Computed values

a single adatom of Ir on a one-layer-thick MoS2 sheet was studied in r2SCAN+rVV10, where its nearest-neighbor S distance at the lowest-energy site equals 2.21 Å, its height above the topmost atom of the clean surface at the most stable adsorption site equals 1.14 Å, its Bader charge at the lowest-energy site equals 0.20 e and its magnitude of the adatom's Hirshfeld magnetic moment (spin only) at the lowest-energy site equals 0.57 μ_B.